Relaxed structures from a DFT study of Al(hfac)(CH3)2 adsorbed on Al/Cu-terminated θ-CuAl2(101)

They can include metastable forms and reference structures, such as a clean host or a free molecule. Learned potentials proposed many of the starting structures, and made any amorphous part.

A slab (Al65C7Cu32F6H7O2), relaxed in rev-vdW-DF2 with the first 40 atoms held:
119
Lattice="14.366 0 0 -5.9777 13.0633 0 0 0 25" pbc="T T F"
Al 4.841 0.175 6
Al 9.481 1.808 6
Al -0.245 3.441 6
Al 4.395 5.074 6
Al 9.035 6.707 6
Al -0.691 8.339 6
Al 3.949 9.972 6
Al 8.589 11.605 6
Cu 0.677 1.055 6.348
Cu 5.317 2.688 6.348
Cu 9.958 4.321 6.348
Cu 0.232 5.954 6.348
Cu 4.872 7.587 6.348
Cu 9.512 9.22 6.348
Cu -0.214 10.852 6.348
Cu 4.426 12.485 6.348
Al 12.49 0.901 6.696
Al 2.764 2.534 6.696
Al 7.404 4.167 6.696
Al -2.322 5.8 6.696
Al 2.318 7.433 6.696
Al 6.958 9.066 6.696
Al -2.768 10.699 6.696
Al 1.872 12.332 6.696
Al 7.045 1.556 7.896
Al 11.685 3.189 7.896
Al 1.959 4.822 7.896
Al 6.599 6.455 7.896
Al -3.127 8.088 7.896
Al 1.513 9.721 7.896
Al 6.153 11.353 7.896
Al -3.573 12.986 7.896
Cu 4.492 1.402 8.244
Cu 9.132 3.035 8.244
Cu -0.594 4.668 8.244
Cu 4.046 6.301 8.244
Cu 8.686 7.934 8.244
Cu -1.04 9.567 8.244
Cu 3.6 11.2 8.244
Cu 8.24 12.833 8.244
Al 10.04 0.651 8.584
Al 0.329 2.288 8.611
Al 4.929 3.922 8.591
Al 9.566 5.531 8.592
Al -0.132 7.177 8.586
Al 4.524 8.826 8.574
Al 9.133 10.443 8.586
Al -0.57 12.064 8.586
Al 12.477 0.851 9.736
Al 7.376 4.114 9.749
Al -2.378 5.758 9.713
Al 2.316 7.413 9.715
Al -2.792 10.643 9.748
Al 2.759 2.497 9.828
Al 6.942 9.008 9.767
Al 1.864 12.285 9.765
Cu 3.646 0.074 10.117
Cu 8.285 1.728 10.139
Cu 7.837 6.622 10.15
Cu -1.907 8.274 10.129
Cu 2.755 9.901 10.135
Cu 7.376 11.518 10.149
Cu -1.433 3.406 10.225
Cu 3.189 5.032 10.262
Al 5.737 1.506 10.514
Al 10.383 3.193 10.543
Al 0.693 4.756 10.494
Al 5.292 6.443 10.522
Al 9.911 8.041 10.502
Al 0.189 9.736 10.492
Al 4.829 11.315 10.517
Al -4.874 12.886 10.485
Al -0.209 7.151 11.536
Al 9.979 0.589 11.645
Al 0.287 2.139 11.586
Al 4.972 3.851 11.583
Al 9.6 5.469 11.691
Al 4.413 8.737 11.697
Al 9.059 10.354 11.658
Al -0.652 12.024 11.684
Cu 7.451 0.349 12.033
Cu 12.106 1.965 11.982
Cu 7.05 5.247 12.034
Cu -2.734 6.875 11.989
Cu 1.895 8.537 11.975
Cu 6.532 10.135 12.041
Cu -3.174 11.729 12.027
Cu 2.433 3.568 12.162
Al 2.803 1.122 12.3
Al 7.484 2.861 12.346
Al -2.791 9.357 12.337
Al 6.511 12.634 12.345
Al 2.213 6.186 12.426
Al 6.977 7.753 12.35
Al 1.896 11.024 12.357
Al -1.655 4.75 12.459
H -0.277 8.43 13.918
C 2.113 4.198 14.136
O 1.704 5.611 14.119
O -0.831 4.673 14.181
F 4.357 4.939 14.465
C 1.085 3.278 14.617
C -0.256 3.463 14.594
F 11.933 2.51 14.715
C -0.463 7.904 14.865
H 1.446 2.332 15.028
F 3.882 2.867 15.026
C 3.38 4.128 14.972
Al 0.167 6.06 15.126
H -1.546 7.95 15.071
C 13.159 2.555 15.323
F 13.631 1.29 15.407
H 0.038 8.498 15.653
F 3.197 4.532 16.257
F 12.915 2.98 16.591
C 0.319 5.571 17.011
H 0.684 4.564 17.244
H -0.659 5.689 17.506
H 1.006 6.286 17.497

A slab (Al65C7Cu32F6H7O2), relaxed in rev-vdW-DF2 with the first 40 atoms held:
119
Lattice="14.366 0 0 -5.9777 13.0633 0 0 0 25" pbc="T T F"
Al 4.841 0.175 6
Al 9.481 1.808 6
Al -0.245 3.441 6
Al 4.395 5.074 6
Al 9.035 6.707 6
Al -0.691 8.339 6
Al 3.949 9.972 6
Al 8.589 11.605 6
Cu 0.677 1.055 6.348
Cu 5.317 2.688 6.348
Cu 9.958 4.321 6.348
Cu 0.232 5.954 6.348
Cu 4.872 7.587 6.348
Cu 9.512 9.22 6.348
Cu -0.214 10.852 6.348
Cu 4.426 12.485 6.348
Al 12.49 0.901 6.696
Al 2.764 2.534 6.696
Al 7.404 4.167 6.696
Al -2.322 5.8 6.696
Al 2.318 7.433 6.696
Al 6.958 9.066 6.696
Al -2.768 10.699 6.696
Al 1.872 12.332 6.696
Al 7.045 1.556 7.896
Al 11.685 3.189 7.896
Al 1.959 4.822 7.896
Al 6.599 6.455 7.896
Al -3.127 8.088 7.896
Al 1.513 9.721 7.896
Al 6.153 11.353 7.896
Al -3.573 12.986 7.896
Cu 4.492 1.402 8.244
Cu 9.132 3.035 8.244
Cu -0.594 4.668 8.244
Cu 4.046 6.301 8.244
Cu 8.686 7.934 8.244
Cu -1.04 9.567 8.244
Cu 3.6 11.2 8.244
Cu 8.24 12.833 8.244
Al 10.034 0.644 8.586
Al 0.317 2.266 8.622
Al 4.959 3.923 8.581
Al 9.587 5.548 8.587
Al -0.135 7.165 8.589
Al 4.503 8.813 8.584
Al 9.159 10.443 8.593
Al -0.608 12.086 8.605
Al 2.769 2.515 9.73
Al 1.839 12.293 9.745
Al 12.462 0.845 9.765
Al 7.385 4.12 9.75
Al -2.342 5.738 9.765
Al 2.298 7.4 9.754
Al 6.936 9.015 9.758
Al -2.789 10.67 9.832
Cu 8.276 1.73 10.142
Cu -1.452 3.355 10.148
Cu 3.193 5.02 10.141
Cu 7.824 6.627 10.147
Cu -1.894 8.251 10.125
Cu 2.734 9.903 10.141
Cu 3.645 0.119 10.241
Cu 7.383 11.532 10.153
Al 10.363 3.15 10.509
Al 0.622 4.829 10.489
Al 5.271 6.441 10.516
Al 9.923 8.013 10.477
Al 4.826 11.332 10.508
Al -4.887 12.954 10.536
Al 5.721 1.535 10.55
Al 0.157 9.749 10.553
Al 9.075 10.34 11.579
Al 9.967 0.581 11.67
Al 0.24 2.238 11.676
Al 4.873 3.859 11.653
Al 9.508 5.464 11.663
Al -0.217 7.145 11.662
Al 4.422 8.757 11.665
Al -0.617 12.057 11.783
Cu 7.462 0.37 12.043
Cu 12.075 1.971 12.037
Cu 2.312 3.662 11.972
Cu 6.982 5.257 12.027
Cu -2.739 6.84 12.029
Cu 1.891 8.538 12.023
Cu 6.536 10.144 12.027
Cu -3.185 11.763 12.124
Al 7.464 2.882 12.334
Al 2.308 6.152 12.345
Al -2.829 9.299 12.314
Al 1.966 11.055 12.334
Al 2.786 1.31 12.37
Al 12.047 4.464 12.361
Al 6.959 7.759 12.362
Al 6.511 12.646 12.367
O 3.064 0.859 14.093
C -2.913 12.435 14.06
H 5.316 3.347 14.233
H -1.368 10.866 14.349
F -5.267 12.524 14.521
H 3.838 4.281 14.615
C -1.61 11.908 14.56
F -4.23 10.624 14.893
C -4.082 11.979 14.925
C 4.538 3.52 14.997
F 0.717 10.708 15.369
C -0.808 12.572 15.454
Al 3.655 1.869 15.617
F 1.565 12.71 15.621
H 5.059 3.972 15.862
C 0.494 11.931 15.928
O 4.978 0.681 15.989
F -3.936 12.31 16.234
H 1.243 1.987 16.52
C 2.248 2.099 16.96
F 0.489 11.765 17.267
H 2.297 3.111 17.395
H 2.313 1.38 17.79

A slab (Al65C7Cu32F6H7O2), relaxed in rev-vdW-DF2 with the first 40 atoms held:
119
Lattice="14.366 0 0 -5.9777 13.0633 0 0 0 25" pbc="T T F"
Al 4.841 0.175 6
Al 9.481 1.808 6
Al -0.245 3.441 6
Al 4.395 5.074 6
Al 9.035 6.707 6
Al -0.691 8.339 6
Al 3.949 9.972 6
Al 8.589 11.605 6
Cu 0.677 1.055 6.348
Cu 5.317 2.688 6.348
Cu 9.958 4.321 6.348
Cu 0.232 5.954 6.348
Cu 4.872 7.587 6.348
Cu 9.512 9.22 6.348
Cu -0.214 10.852 6.348
Cu 4.426 12.485 6.348
Al 12.49 0.901 6.696
Al 2.764 2.534 6.696
Al 7.404 4.167 6.696
Al -2.322 5.8 6.696
Al 2.318 7.433 6.696
Al 6.958 9.066 6.696
Al -2.768 10.699 6.696
Al 1.872 12.332 6.696
Al 7.045 1.556 7.896
Al 11.685 3.189 7.896
Al 1.959 4.822 7.896
Al 6.599 6.455 7.896
Al -3.127 8.088 7.896
Al 1.513 9.721 7.896
Al 6.153 11.353 7.896
Al -3.573 12.986 7.896
Cu 4.492 1.402 8.244
Cu 9.132 3.035 8.244
Cu -0.594 4.668 8.244
Cu 4.046 6.301 8.244
Cu 8.686 7.934 8.244
Cu -1.04 9.567 8.244
Cu 3.6 11.2 8.244
Cu 8.24 12.833 8.244
Al 10.018 0.66 8.581
Al 0.342 2.262 8.614
Al 4.928 3.909 8.587
Al 9.585 5.541 8.576
Al -0.154 7.18 8.581
Al 4.522 8.823 8.583
Al 9.135 10.449 8.586
Al -0.584 12.075 8.593
Al 12.47 0.837 9.749
Al 2.29 7.426 9.683
Al 1.865 12.283 9.715
Al 2.754 2.518 9.85
Al 7.364 4.129 9.761
Al -2.343 5.749 9.764
Al 6.952 9.01 9.775
Al -2.793 10.653 9.771
Cu 3.645 0.106 10.132
Cu -1.447 3.349 10.135
Cu -1.903 8.267 10.146
Cu 2.749 9.897 10.144
Cu 8.264 1.785 10.223
Cu 3.179 5.008 10.187
Cu 7.84 6.625 10.155
Cu 7.378 11.519 10.152
Al 10.412 3.164 10.456
Al 0.614 4.775 10.52
Al 5.3 6.431 10.498
Al 9.912 8.103 10.51
Al 0.184 9.714 10.498
Al 4.849 11.264 10.507
Al -4.886 12.935 10.493
Al 5.683 1.669 10.645
Al 10 0.538 11.564
Al 0.254 2.156 11.621
Al 9.584 5.539 11.613
Al -0.661 12.029 11.642
Al 4.886 4.002 11.709
Al -0.214 7.138 11.653
Al 4.414 8.718 11.685
Al 9.069 10.398 11.683
Cu 7.434 0.298 11.936
Cu 12.094 1.966 12.019
Cu -2.722 6.892 12.036
Cu 1.878 8.543 12.007
Cu -3.185 11.79 12.032
Cu 7.093 5.224 12.062
Cu 6.547 10.123 12.052
Cu 2.186 3.652 12.156
Al 2.323 6.207 12.222
Al 2.893 1.22 12.347
Al 8.323 3.106 12.446
Al 12.127 4.493 12.351
Al 6.953 7.724 12.362
Al -2.756 9.401 12.364
Al 1.877 11.009 12.354
Al 6.523 12.637 12.351
O 4.456 4.417 13.513
C 3.244 3.729 13.934
H 10.037 2.303 14.209
C 8.964 2.546 14.253
Al 6.156 4.361 14.268
C 3.551 2.36 14.462
H 8.419 1.666 14.627
F 2.35 5.86 14.621
O 5.948 2.596 14.72
H 2.708 1.802 14.878
C 4.815 1.955 14.852
F -0.051 12.907 14.915
H 8.841 3.358 14.991
C 2.599 4.549 15.028
F 1.419 4.031 15.418
C 4.994 0.607 15.545
F -2.127 12.95 15.602
C 6.603 5.45 15.826
H 6.072 6.415 15.771
H 7.679 5.672 15.875
F 3.376 4.682 16.137
F 5.427 0.793 16.814
H 6.311 4.95 16.762
